Calculated properties

Q: What does r²SCAN+rVV10 give for O3 adsorbed on a free monolayer of MoS2 (coverage 0.72 per nm², intact) (remark: at best metastable, as a reacted form is lower in r2SCAN+rVV10)?
A: The shortest nonbonded distance from O of the adsorbed species to S of the substrate surface is 2.98 Å and the largest-magnitude change in O-O bond length on adsorption (signed) is 0.010 Å.